| Formula | Symmetry | System | Method | Remark | Result |
|---|---|---|---|---|---|
| (110) Bi3Ca2 surface | C2/m, No. 12 | 12.0 Å thick film | SCAN+rVV10 | - | WF 4.00 eV |
| AgCsBr2 | - | film with its surfaces parallel to the (100) planes, thickness of about 10 Å, with substitution of the outermost Ag by Cu | PBEsol+D3(BJ) | - | VBM depth below vacuum 4.74 eV |
| IrSr2Ge | Amm2, No. 38 | neutral Sr monovacancy (next to 4 Ge and 3 Ir), 32-atom supercell, referenced to the pure elements | HSE06 hybrid DFT | doubtful: it includes the strain energy of another functional's geometry | formation enthalpy 1.96 eV |
| (100) CuAg2Mg surface | I4/mmm, No. 139 | 6.0 Å thick film | TM | - | WF 4.19 eV |
| (10-11) Ti2Se3 surface | R-3c, No. 167 | 5.2 Å thick film | DFT-LDA | doubtful: the gap is so narrow that the bands may be crossed or inverted | calculated Eg (direct) 0.214 eV |
| (010) Nb2Te3 surface | C2/m, No. 12 | 7.3 Å thick film | PET-OMAD-S (machine-learned potential) | - | surface formation energy 0.87 J/m^2 |
| Li2SrPH | Cmcm | - | WC | - | incompressibility 43 GPa |
| Pt7SbS8 | P1, No. 1 | widely separated impurity pair | r2SCAN meta-GGA | - | defect pairing energy (negative when pairing is favourable) 0.638 eV |
| PdPt3Hf2 | - | film with its surfaces parallel to the (110) planes, thickness of about 7 Å, with substitution of the outermost Pd by Rh | GGA-PBEsol | - | electronic DOS in a window of about ±0.2 eV centered on the Fermi energy 0.778 states/eV per atom |
| Ba2IrZn6 | P-3m1 | - | GGA-PBEsol | - | cell volume per atom 21.2 Å³/atom |
| Ag2Pt3 | - | film with its surfaces parallel to the (0001) planes, thickness of about 12 Å, with substitution of the outermost Pt by Ru | HSE06 hybrid DFT | - | electronic DOS in a window of about ±0.2 eV centered on the Fermi energy 0.536 states/eV per atom; spin polarization near the Fermi level -37.67 %; max. atomic spin moment ms 1.885 Bohr magnetons |
| (110) VHf2C3 surface | I4/mmm, No. 139 | 9.0 Å thick film | DFT-LDA | - | electronic DOS in a window of about ±0.2 eV centered on the Fermi energy 0.305 states/eV per atom |
| (11-20) GaNiPtSc surface | P-6m2, No. 187 | 4.1 Å thick film | HSE06 hybrid DFT | - | calculated Eg 0.00 eV |
| Ti6CN | P-31c, No. 163 | neutral Ti monovacancy, 48-atom supercell, referenced to the pure elements | r2SCAN+rVV10 | doubtful: it includes the strain energy of another functional's geometry | formation enthalpy 4.01 eV |
| NbTaO5 | P4/nmm, No. 129 | - | PET-OMAD-S (machine-learned potential) | - | cell volume per atom 14.1 Å³/atom |
| (100) potassium manganese trichloride surface | P4/mbm, No. 127 | 6.9 Å thick film | GGA-PBEsol | not the ground state | surface formation energy 0.14 J/m^2 |
| ZnCd6S2Se5 | R3m, No. 160 | Ga at the Cd position (site 1 of 6), 1 in every 24 substituted | PET-OMat-S+D3(BJ) (machine-learned potential) | - | substitution energy E_sub 0.21 eV |
| CoMoNbTi | Imm2, No. 44 | - | HSE06 hybrid DFT | doubtful: it includes the strain energy of another functional's geometry | formation energy from the elements 0.14 eV/atom |
| Cd2SSe | Pm, No. 6 | neutral Se monovacancy (site 2 of 3), supercell size: 24 atoms | r2SCAN meta-GGA | - | average outward movement of the atoms coordinating the defect site -0.268 Å; greatest distance moved by any host atom 0.761 Å |
| HfTi2GeO8 | Immm | (010) surface, 9.7 Å film | LDA+U | - | conduction band minimum below the vacuum level 5.66 eV |
| CsRb2Cr3Se6 | Cm | - | GGA-PBEsol | - | aggregate compressional wave velocity VP 4.011 km s⁻¹; transverse sound velocity vt of the polycrystalline aggregate 2.286 km s⁻¹; θD from elastic constants 261.1 K |
| Nb2AlZrC3 | Cm, No. 8 | - | GGA-PBEsol | - | cell volume per atom 12.6 Å³/atom |
| SnGa2MgN4 | Pm, No. 6 | C at the N position (next to 3 Ga and 1 Mg), 1 in every 16 substituted | GGA-PBEsol | - | M_tot per cell 1 Bohr magnetons; max. atomic spin moment ms 0.450 Bohr magnetons |
| CuAu3La2 | Pmm2, No. 25 | neutral Cu-on-Au antisite (next to 3 Au), supercell size: 24 atoms | r2SCAN+SOC | - | electronic DOS in a window of about ±0.4 eV centered on the Fermi energy 0.661 states/eV per atom |
| SnNi2LuLa | Cmmm, No. 65 | - | MS0 | - | calculated Eg 0.00 eV |
| Y8As3PS3 | R-3m, No. 166 | - | r2SCAN meta-GGA | - | length of lattice vector a 7.983 Å; c-axis lattice parameter 19.65 Å |
| TiAuZnGa | Pmmm | Mg substituting for Zn, 1 in 8 | BEEF-vdW | - | electronic DOS in a window of about ±0.4 eV centered on the Fermi energy 0.634 states/eV per atom |
| (11-20) InPdPtLa surface | P-6m2, No. 187 | 9.2 Å thick film | GGA-PBEsol | - | surface formation energy 1.17 J/m^2 |
| In2La6C | Fm-3m, No. 225 | neutral In self-interstitial, 36-atom supercell, referenced to the pure elements | HSE06 hybrid DFT | doubtful: it includes the strain energy of another functional's geometry | formation enthalpy 0.52 eV |
| SrCrF6 | R-3m | (11-20) surface, 10.7 Å film | GGA-PBEsol | - | WF 7.04 eV |
| PdAg3Pt8Ge4 | Cm, No. 8 | - | HSE06 hybrid DFT | - | formation energy from the elements -0.32 eV/atom |
| ZnPd2Sc3 | P4/mmm, No. 123 | - | GGA-PBEsol | - | electronic DOS in a window of about ±0.2 eV centered on the Fermi energy 0.678 states/eV per atom |